{"formula": "amorphous WO3 with an OH density of 4.1 nm⁻², as a model of native W oxide", "case": "reaction O-H* + Mo(NtBu)2(NMe2)2 → O-Mo(NtBu)2(NMe2)* + HNMe2 (Mo(NtBu)2(NMe2)2 = bis(tert-butylimido)bis(dimethylamido)molybdenum), A = 1.46 nm², P = 10 Pa", "xc": "transition-state theory on optB88-vdW//r2SCAN+rVV10", "remark": "not checked against measurements; a structure isn't fully relaxed; an upper limit; one patch of a glass that a learned potential made; other bonds change too; the product isn't quite the equation's", "−kB d ln k_des/d(1/T) of the gaseous product at 250 °C [eV]": 1.25, "log10 k_des (k_des in s⁻¹) for the gaseous product at 250 °C": 7.8}
{"formula": "the second transition state in the aqueous cleavage of the Si-N bond of Si(NHSiH3)(OSiH3)(OH)-NHSiH3 (a cluster model of silicon oxynitride) by HF", "case": "3 further explicit waters, etchant at 1 mol/L, associative path; at this point: Si-N breaks", "xc": "ωB97M-V/SMD//B3LYP-D4", "Wiberg index of the scissile Si–N bond to the leaving group": 0.16, "IAO atomic charge at the Si centre [e]": 1.89, "IAO atomic charge on the departing N atom [e]": -0.99}
{"formula": "interstitial hydrogen in amorphous indium gallium oxide (In:Ga = 1:2)", "case": "realization no. 4 of the 180-atom cell, electron chemical potential at the CBM, atomic reference ½H2", "xc": "HSE06 (relaxed in HSE06)", "remark": "a learned potential made the glass; not checked against measurements", "E_f at the most stable site (q = +1) [eV]": -1.03, "formation energy at the most stable site in charge state -1 (hydride only at charge -1) [eV]": 0.52}
{"formula": "stack of α-In2Se3 (fourfold side down), α-In2Se3 (fourfold side down) and α-In2Se3 (fourfold side up) (bottom to top) in AbBcA CbBaC AcBbA stacking", "case": "bottom-up stacking notation, uppercase anions", "xc": "LDA", "remark": "not checked against measurements; rough, as the gap is nearly or fully closed; the LDA lacks long-range dispersion", "interlayer binding energy per interface [meV Å⁻²]": 11.07}